DFT results

## Mg$_2$ZnN$_2$ [I4/mmm]
r2SCAN, at 300 K with vibrations results
vibrationally corrected r²SCAN volume at room temperature: 12.05 Å³ per atom

## ScIn$_3$S$_6$ [R3]
r2SCAN results
largest principal value of the r2SCAN BTE lattice thermal conductivity tensor at room temperature: 3.10 W/(m·K)

## DyAgTl$_2$ [I4/mmm]
r2SCAN results
ρ$_{calc}$: 11.79 g/cc
energy above the lowest-energy combination of other phases: 2 meV atom⁻¹
D(E$_F$): 0.38 per eV per atom

## BiScO$_4$ [P2/c]
HSE06 results
computed minimum direct energy gap: 2.59 eV